First-principles data

When tetragonal Ag2SrGeSi (space group I4mm) is calculated with r2SCAN, the lattice parameter along the a axis is 4.422 Å, the lattice parameter c is 10.65 Å, the density ρ is 6.446 g/cm3, the average nearest-neighbor distance is 2.664 Å and the minimum interatomic distance is 2.385 Å.
When the neutral v_Ga defect in tetragonal Ga2ZnAuSr (space group I-4m2) (25-atom supercell) is calculated with PBEsol, the density of states N(E) averaged over approximately E_F ± 0.4 eV is 0.457 states/eV per atom.
When trigonal HgCdTe2(11-20) surface (space group P3m1) (11.5 Å thick layer) is calculated with HSE06, the ionization potential (IP) is 5.58 eV.
We ran r2SCAN on the Co_W defect in δ-WN (space group P-6m2) (site fraction 1/18) and found that its lattice parameter along the a axis is 2.846 Å, its lattice parameter c is 2.888 Å, its average distance from the dopant site to its 6 nearest neighbors is 2.256 Å and its ΔV_atom/V_atom is -0.515 %.
When purple plague (Al2Au) (space group Fm-3m) is calculated with LDA (VWN), the density of states N(E) averaged over approximately E_F ± 0.4 eV is 0.302 states/eV per atom.
When monoclinic AuK5Cl4(010) surface (space group C2/m) (6.7 Å thick layer) is calculated with r2SCAN+rVV10, the electron affinity (EA) is 1.25 eV.
We ran HSE06 on monoclinic TiNi(001) surface (space group P21/m) (4.6 Å thick layer) and found that its work function is 3.90 eV.
When the P_S defect (site 3 of 4) in monoclinic TaZr2HfS8 (space group C2/m) (site fraction 1/16) is calculated with r2SCAN+SOC (remark: doubtful: it includes the strain energy of another functional's geometry), the energy of substitution is 2.59 eV.
When the Al_Si defect in tetragonal Rh2CaSi2 (space group I4/mmm) (site fraction 1/10) is calculated with optB86b-vdW (remark: doubtful: it includes the strain energy of another functional's geometry), the energy of substitution is 0.49 eV.
When monoclinic InSbSTe2 (space group Pm) is calculated with vdW-DF, the hole conductivity effective mass (directional harmonic mean) is 0.483 m₀.
We ran LDA on Na4Ag2PSb (space group Amm2) and found that its calculated largest energy gap near the Fermi level is 0.528 eV and its calculated HOMO-LUMO gap is 0.528 eV.
When the (110) surface of InNiBi (space group F-43m) (4.5 Å film) is calculated with optPBE-vdW, the work function is 4.23 eV.
We ran PBEsol+DMFT on RhPd3 (space group I4/mmm) and found that its largest screened d-shell local moment in the paramagnetic phase is 0.437 Bohr magnetons, its largest equal-time local magnetic moment of any d shell is 1.321 Bohr magnetons and its QP mass enhancement is 1.347.
When Mn4CuAl5 (space group P4/mmm) is calculated with r2SCAN, the density of states N(E) averaged over approximately E_F ± 0.4 eV is 0.445 states/eV per atom, the spin polarization near the Fermi level is -27.41 % and the largest local spin magnetic moment μ_spin is 2.943 Bohr magnetons.
When tetragonal PtMo2Ti3 (space group P4/mmm) is calculated with HSE06, the calculated energy gap is 0.00 eV.
When MgVI4 (space group P2/m) is calculated with MACE-MPA-0+D3(BJ) (machine-learned potential) (remark: without LO-TO splitting), the ω_max(Γ) is 249 cm-1.
We ran PBEsol on tetragonal FeCrV(100) surface (space group P4/nmm) (7.1 Å thick layer) (remark: doubtful) and found that its surface energy per unit area is 3.40 J/m2.
When tetragonal Ag3MnSe4 (space group I-42m) is calculated with MACE-MPA-0 (machine-learned potential), the Hill shear modulus is 9.53 GPa, the Young's modulus (Voigt–Reuss–Hill average) is 26.85 GPa, the elastic modulus C11 is 57.08 GPa, the elastic modulus C12 is 46.04 GPa, the elastic modulus C13 is 43.72 GPa and the elastic modulus C33 is 56.33 GPa.
We ran PBEsol on monoclinic Al8AuPd7 (space group Cm) and found that its calculated energy gap is 0.00 eV.
When the Au_Hf defect (4-fold site) in tetragonal Hf3Si2 (space group P4/mbm) (site fraction 1/24) is calculated with vdW-DF-cx, the density of states N(E) averaged over approximately E_F ± 0.4 eV is 0.616 states/eV per atom.
We ran LDA on the Re_Au defect in L12 Cu3Au (space group Pm-3m) (site fraction 1/8) (remark: doubtful: it includes the strain energy of another functional's geometry) and found that its energy of substitution is 1.84 eV.
When V substituting for Si in CdSiSb2 (space group I-42d) (1 in 8) is calculated with LDA (remark: doubtful: the moment doesn't fit the electron count, so bands are partly filled on this k-mesh), the calculated HOMO-LUMO gap is 0.000 eV.
When rhombohedral Ni3Fe5 (space group R3m) is calculated with LDA, the density of states N(E) averaged over approximately E_F ± 0.4 eV is 1.500 states/eV per atom, the spin polarization near the Fermi level is -20.12 % and the largest local spin magnetic moment μ_spin is 2.440 Bohr magnetons.
When orthorhombic Ga3IrScY2Ge2 (space group Amm2) is calculated with PBEsol, the B_0 is 106 GPa.